Computed values

Ba2Ti6O11N2 in Cm by r2SCAN → hydrostatic bulk modulus 140 GPa
Chevrel-phase BaMo₆S₈ by r2SCAN → hydrostatic bulk modulus 60.1 GPa